| crystal | space group | system | theory | remark | density of states within about 0.4 eV of the Fermi energy [states/eV per atom] |
|---|---|---|---|---|---|
| Ge5Sn7 | Cm | - | r²SCAN | - | 0.104 |
| YRh$_{2}$Ge$_{2}$ | I4/mmm | silicon at the germanium position, Si doping level: 25% | GGA-PBEsol | - | 0.462 |
| MgCuAl$_{2}$ | Cmcm | neutral native aluminum interstitial, 32-atom host supercell | GGA-PBE | - | 0.266 |
| In3Al3N4P2 | P3m1 | neutral In-on-Al antisite (next to 3 N and 1 P), 36-atom cell | PBE+D3 | - | 0.099 |
| ordered HfSSe$_{0.5}$Te$_{0.5}$ | P3m1 | yttrium at the hafnium position (6-fold site), 1/8 substitution | r²SCAN+D3(BJ) | - | 0.205 |
| WIrO$_{4}$ | I4$_{1}$md | neutral missing tungsten atom, 24-atom host supercell | GGA-PBE | - | 0.396 |
| BaCuZnAs$_{2}$ | I$\bar{4}$m2 | - | LDA | - | 0.399 |
| CoCuAl4 | P4/mmm | - | LDA (VWN) | - | 0.521 |
| Si$_{3}$C | R3m | boron at the carbon position, B doping level: 25% | PBE+D4 | doubtful | 0.151 |
| α-Nb$_{2}$C | Pnma | neutral boron interstitial, 24-atom host supercell | GGA-PBE | - | 0.415 |
| TiTaSi4 | F222 | neutral Si vacancy (10-fold site), 36-atom cell | GGA-PBE | - | 0.332 |
| ordered Hf$_{0.4}$Zr$_{0.4}$Ti$_{0.2}$N | R3m | lead at the hafnium position (site 2 of 2), 1/8 substitution | LDA | - | 0.314 |